Computed values

## OH-terminated α-cristobalite SiO2(101) with 4.9 single Si-OH groups per nm², band of the wag of SiH2 bonded to I and O (mixed with the bend of OH bonded to Si; one mode per cell) at the reacting site after the step O-H* + SiH2I2 → O-SiH2I* + HI, slab model with a cell area of 1.6 nm²
PBEsol results
remark: not checked against measurements; the product may have lower forms
infrared intensity (per cell, field normal to the surface): 61 km/mol

## Si(100)-(2×1):H,NH2 (one of each per dimer, NH2 at the same end of every dimer in a row), band of the symmetric Mo-O stretch of O bonded to Mo (one mode per cell) at the reacting site after the step N-H* + MoO2Cl2 → N-MoO2Cl* + HCl, slab model with a cell area of 1.2 nm²
PBEsol results
remark: not checked against measurements; the product may have lower forms
infrared intensity (per cell, field normal to the surface): 2.1 km/mol